DFT results

compound & space group & system & functional & quadrupole splitting ΔEQ of Ir [mm/s] & principal EFG component Vzz at the Ir site [×10²¹ V/m²] & EFG asymmetry parameter η at the Ir site \\
\hline
FeIrCl6 & P-31c & 193Ir Mössbauer spectrum & r2SCAN+rVV10 & 0.05 & 0.36 & 0.00 \\